Calculated properties

Pt2AgS3 in P-3m1, trigonal by DFT-r2SCAN => K0 70 GPa
Zn8S5Se3 in Pmm2 by AM05 => theoretical largest Eg near the Fermi energy 1.398 eV, theoretical HOMO-LUMO gap 1.398 eV
Fe5Ge in P-3m1, (11-20) surface, 8.0 Å film by SevenNet-0 (machine-learned potential) => specific surface energy 1.53 J/m^2
MnFe5PtNi in Amm2, orthorhombic by DFT-r2SCAN => a 2.895 Å, lattice constant b 8.360 Å, unit-cell parameter c 8.267 Å, ρ 9.758 g cm⁻³, average nearest-neighbor distance 2.482 Å, Ni–neighbour distance averaged over the 8 closest atoms 2.469 Å
Pd4AuIn3 in P4/mmm, neutral Au-on-In antisite (site 2 of 3), 32-atom cell by DFT-HSE06 => density of states within about 0.4 eV of the Fermi energy 0.293 states/eV per atom
Mg4IrCu2, film, in (0001) orientation,, about 14 Å thick (on the ordered crystal's own axes), with Al for the outermost Mg by DFT-HSE06 => theoretical band-gap energy 0.00 eV
ordered SrTe0.75S0.25 in Pm-3m, cubic by DFT-PBEsol => K0 38 GPa
Ti3Pt in Pm-3n, cubic, Pd-on-Pt substitution (PdPt), 1 in 8 by MS1 (remark: doubtful: it includes the strain energy of another functional's geometry) => ΔE_sub 1.29 eV
chalcopyrite copper indium diselenide in I-42d, tetragonal, Sb-on-In substitution (SbIn), 1 in 8 by DFT-r2SCAN => a 5.832 Å, unit-cell parameter c 11.70 Å, ⟨dNN⟩ (dopant site, 4-fold coordination) 2.779 Å, relative change in mean atomic volume 1.268 %
K2P3 in Fmmm, orthorhombic, neutral P interstitial (P_{i}), 30-atom cell by PBE0 (remark: doubtful: the moment doesn't fit the electron count, so bands are partly filled on this k-mesh) => theoretical largest Eg near the Fermi energy 0.514 eV, theoretical HOMO-LUMO gap 0.000 eV, total spin moment per cell 0.500 μB, maximum local spin moment 0.068 μB
HfSSe in P21/m, monoclinic, freestanding sheet, 2 layers by MS2 => electron affinity (EA) 5.10 eV
Nb2Ru4LiIn in P4/mmm by optPBE-vdW => density of states within about 0.4 eV of the Fermi energy 0.786 states/eV per atom, E_mix (ref. NbRu2Li and NbRu2In, both Fm-3m) 31.28 meV/atom
CuSnSb in P3m1, trigonal, neutral Sb-site vacancy (VSb), 27-atom cell, from the pure elements by optB88-vdW (remark: doubtful: it includes the strain energy of another functional's geometry) => E_form 1.19 eV
Cs4IrRhBr10 in I4/mmm, tetragonal by DFT-r2SCAN (remark: doubtful: it includes the strain energy of another functional's geometry) => E_form -1.35 eV/atom
ReSeTe in P-1, triclinic, freestanding sheet, 2 layers by HSE06+D3 => theoretical band-gap energy 1.56 eV
monoclinic indium germanate, Cu-on-Ge substitution (CuGe), 1 in 6 by DD-PBE0 => theoretical largest Eg near the Fermi energy 2.861 eV, theoretical HOMO-LUMO gap 2.861 eV, total spin moment per cell 1 μB, maximum local spin moment 0.366 μB; vs experiment: undoped In2Ge2O7 (C2/m): band gap = 4.43 eV
SrTiN2, (100) film, about 10 Å thick, with Hf for the outermost Ti by HISS+SOC => theoretical band-gap energy 2.50 eV
ZrCuGa in F-43m, cubic, neutral Zr-site vacancy (VZr), 48-atom cell, from the pure elements by DFT (LDA) (remark: doubtful: it includes the strain energy of another functional's geometry) => E_form 4.96 eV
ZrTiPd in P4/mmm, tetragonal, neutral Zr-site vacancy (VZr), 54-atom cell, from the pure elements by r2SCAN+SOC => E_form 3.26 eV
Nb2O2F3 in C2/c, monoclinic, S-on-O substitution (SO), 1 in 8 by DFT-HSE06 => density of states within about 0.4 eV of the Fermi energy 0.042 states/eV per atom
(11-20) ordered PbS0.2Te0.8 surface in R-3m, rhombohedral, 6.7 Å film by rSCAN => electron affinity (EA) 4.33 eV
HfTeHI in R3m, rhombohedral, freestanding sheet, 1 layer by r2SCAN+D3(BJ) (remark: doubtful) => electron affinity (EA) 2.38 eV
CaAl3Ge in P1, triclinic by DFT-r2SCAN => density of states within about 0.4 eV of the Fermi energy 0.381 states/eV per atom
ZrV3Mo2N6 in P3m1, trigonal, Cr-on-Mo substitution (Cr_{Mo}) (site 1 of 2), 16.7% Cr by DFT-r2SCAN => a 2.836 Å, unit-cell parameter c 16.45 Å, ⟨dNN⟩ (dopant site, 6-fold coordination) 2.112 Å, relative change in mean atomic volume -1.018 %